formula & space group & system & theory & remark & γ$_{surf}$ [J m-2] \\
\hline
Sr-Pt-In compound SrPtIn & P2$_1$3, cubic & (001) face, 14.0 Å slab & PET-OMat-S (machine-learned potential) & - & 0.6 \\
TiWNi$_2$Si$_2$ (titanium tungsten nickel silicide) & P2$_1$/m, monoclinic & (010) face, 5.4 Å slab & DFT-LDA & doubtful: it includes the strain energy of another functional's geometry & 3.0 \\